{"formula": "Ag2 Si1 Te4 Zn1", "sg": "I-4", "xc": "G0W0@r²SCAN", "electron complexity factor (G0W0)": 0.9, "m_e* (G0W0, lightest direction) [mₑ]": 0.13, "G0W0 electron effective mass along the heaviest direction [mₑ]": 0.13, "assured electron complexity factor (G0W0)": 0.9, "assured electron density-of-states effective mass (G0W0) [mₑ]": 0.12}
{"formula": "Ca1 N2 Sn1", "sg": "Pna21", "xc": "G0W0@r²SCAN", "electron complexity factor (G0W0)": 1, "m_e* (G0W0, lightest direction) [mₑ]": 0.24, "G0W0 electron effective mass along the heaviest direction [mₑ]": 0.28, "assured electron complexity factor (G0W0)": 1, "assured electron density-of-states effective mass (G0W0) [mₑ]": 0.25}
{"formula": "Ag2InBSe4", "sg": "I-4", "xc": "G0W0@r²SCAN", "electron complexity factor (G0W0)": 0.9, "m_e* (G0W0, lightest direction) [mₑ]": 0.14, "G0W0 electron effective mass along the heaviest direction [mₑ]": 0.14, "assured electron complexity factor (G0W0)": 0.9, "assured electron density-of-states effective mass (G0W0) [mₑ]": 0.13}
{"formula": "In4 Sn1 Te7", "sg": "Pmn21", "xc": "G0W0@r²SCAN", "electron complexity factor (G0W0)": 1.1, "m_e* (G0W0, lightest direction) [mₑ]": 0.30, "G0W0 electron effective mass along the heaviest direction [mₑ]": 1.21, "assured electron complexity factor (G0W0)": 1.1, "assured electron density-of-states effective mass (G0W0) [mₑ]": 0.55}